r2SCAN+rVV10 on rescaled rev-vdW-DF2 geometries predicts that Ga in place of one W atom 3.1 Å below the W(100) surface (remark: the same calculation in rev-vdW-DF2 missed its lab check on pure metals) has a substitution energy of Ga for W (Ga referenced to gas-phase GaH3 minus 3/2 H2, W to solid W) of -0.90 eV and a segregation energy relative to the equivalent site 4.6 Å below the surface (negative if this site is favored) of -0.41 eV.